First-principles data

| formula | case | method | remark | monolayer height, measured from the uncoated surface's highest atom to the molecules' highest atom with H omitted [Å] |
|---|---|---|---|---|
| pristine Rh(111) | ordered monolayer of the amine C6H7N (R-NH2 → RNH2*, R = phenyl), areal density 3.22 nm⁻², 1-molecule supercell | rev-vdW-DF2 | this kind of calculation missed its lab check | 5.1 |